Computed values

near-interfacial V_O with a neighboring 2 O → 2 N substitution in the a-SiO₂/a-InGaZnO₄ stack (model 2), distance from interface 2 into the amorphous InGaZnO₄: 0.5 Å
functional: TASK
remark: one site in one model; the glass itself may hold the carrier; involves a charge at which two N have bonded as N2 or its anion; the defect moves or rebonds away from this site; an unsure charge correction; the same calculation in HSE06 missed its lab check
E(+6/+5) − EV, with EV of amorphous InGaZnO₄: 0.78 eV

extra Cl atom at an interstitial site near the amorphous Al₂O₃/amorphous InGaZnO₄ interface, a-InGaZnO₄, distance to interface 1 = 0.9 Å, q = +1: bonds to 1 Ga + 1 Zn, q = -1: bonds to 1 Ga + 1 Zn
functional: HISS
remark: one site in one model; a metastable level in HSE06; the glass itself may hold the carrier; includes a wider rearrangement of the stack; the defect moves or rebonds away from this site; not converged with the cell's size; the same calculation in HSE06 missed its lab check
E(0/-1) − EV, with EV of amorphous InGaZnO₄: 0.90 eV

W substituting for Ga near the a-HfO₂/a-InGaZnO₄ interface, distance from interface 1 into the amorphous InGaZnO₄: 1.4 Å
functional: HSE06
remark: one site in one model; one charge is only metastable; includes a wider rearrangement of the stack
E(+2/+1) − EV, with EV of amorphous InGaZnO₄: 4.23 eV
E(+2/0) − EV, with EV of amorphous InGaZnO₄: 3.92 eV